Ag2GeS2 (C2/m, #12) was studied in HSE06, where its calculated least direct gap equals 0.60 eV and its density equals 5.01 g/cm³.
Ag2Ga2AlO5(OH) (P21/m) was studied in r2SCAN, where its bulk modulus equals 148 GPa.
Na2Ti15N18 (P-31m, #162) was studied in r2SCAN, where its shear modulus equals 108 GPa and its Young's modulus equals 270 GPa.
Bi5Ti2Ta15Nb2O54 (P1, #1) was studied in r²SCANh, where its calculated band gap equals 3.37 eV.
HfZrTiN3 (P3112) was studied in r2SCAN, where its formation energy equals -1.89 eV/atom.
Within r²SCAN+D4, Ta2Sb3S4 (P-3m1) is found to have a volume of 21.6 Å³/atom.
Hf2Sn3O10 (Cmmm) was studied in DD-r²SCANH with spin-orbit coupling, where its calculated band gap equals 4.42 eV.
Within r2SCAN, Mn2B (P4/nmm, #129) is found to have a bulk modulus of 105 GPa.
Within r2SCAN, BaSrTh2Sc4Pt2Ge2N2 (Pmma, #51) is found to have a shear modulus of 40 GPa and a Young's modulus of 102 GPa.
Within HSE06, Rb2ZnSnO4 (C2221, #20) is found to have a calculated band gap of 3.62 eV.
A neutral Hf-site vacancy in Hf12O23 (Cm, #8) (under hafnium-rich conditions) was studied in r2SCAN, where its formation energy equals 3.57 eV.
The (0001) surface plane of Sc3S4 (R-3m, #166) was studied in r²SCAN+rVV10, where its surface energy equals 0.14 J/m2.
Within r2SCAN, Mn5C2 (C2/c, #15) is found to have a formation energy of 0.00 eV/atom.
Within r2SCAN, Zn(SH)2 (Fdd2, #43) is found to have a density of 2.60 g/cm³, an energy above competing phases of 9 meV/atom and a cohesive energy of 2.90 eV/atom.
Within r²SCAN+rVV10, high-pressure δ-V2O5 is found to have a formation energy of -2.48 eV/atom. In experiments on V2O5 (Pmmn), the formation enthalpy is -373 kcal/mol, or -2.311 eV/atom (298 K).
Within r2SCAN, Ca7Bi2S10 (P-1, #2) is found to have a magnetic moment of 0.00 μB/atom.